Simulation summary

Calculations on cubic SrZn<sub>2</sub> (#227) with GGA-PBE yield a calculated E<sub>gap</sub> of 0.00 eV.